compound; symmetry; system; method; remark; result
Y2ScInN4; C2/m; (010) surface, 8.4 Å film; r2SCAN+D3(BJ)-ATM; -; valence band maximum below the vacuum level 3.5 eV
fluorite-type nickel disilicide; -; -; PBEsol; -; D(E) averaged from about 0.4 eV below to about 0.4 eV above E_F 0.271 states/eV per atom
beta-germanium nitride; -; neutral nitrogen monovacancy (site 2 of 2), N-rich case, periodic cell with 28 atoms; PBEsol; doubtful: it includes the strain energy of another functional's geometry; ΔE_f 2.7 eV
(0 1 0)-oriented ordered Sn₀.₅Ge₀.₅O₂ surface; No. 14; 7.0 Å thick; revPBE; -; calculated direct gap E_g,dir 1.343 eV